Task: estimate the PBEsol ΔSCF on r2SCAN+rVV10 geometries result for a surface Zr atom (bonded to 7 O, and to O of the adsorbate; 1.7 Å below the adsorbate-free surface's top heavy atom) beside intact adsorbed Si(OEt)4 on ZrO2(-111) (monoclinic, hydroxylated, bridging OH at 4.5 nm⁻²) (coverage 0.75 × 10¹⁴ cm⁻²) (remark: its lab check passed, but had no case like this; its calibration, in a metal, may not carry over; a bond of the surface opens; less sure for a transition metal in a compound).
Answer: core-level Zr 3d5/2 binding energy (from the vacuum level of the adsorbate-free surface, calibrated to one measured line) 186.06 eV